Simulation summary

Task: estimate the r2SCAN result for Rh$_{3}$Te$_{2}$ [Cmcm].
Answer: rms displacement along one axis at 0 K (Rh) 0.038 Å and rms displacement along one axis at 0 K (Te) 0.034 Å

Task: estimate the r2SCAN result for AlNi$_{4}$Zr$_{5}$ [P4/m].
Answer: rms displacement along one axis at 0 K (Zr) 0.039 Å, rms displacement along one axis at 0 K (Ni) 0.046 Å and rms displacement along one axis at 0 K (Al) 0.052 Å

Task: estimate the r2SCAN result for CaO$_{5}$Te$_{2}$ [P2$_{1}$/c].
Answer: rms displacement along one axis at 0 K (Ca) 0.051 Å, rms displacement along one axis at 0 K (Te) 0.037 Å and rms displacement along one axis at 0 K (O) 0.064 Å

Task: estimate the r2SCAN result for CaH$_{4}$N$_{12}$P$_{6}$ [Cmce].
Answer: rms displacement along one axis at 0 K (Ca) 0.050 Å, rms displacement along one axis at 0 K (P) 0.038 Å, rms displacement along one axis at 0 K (N) 0.054 Å and rms displacement along one axis at 0 K (H) 0.141 Å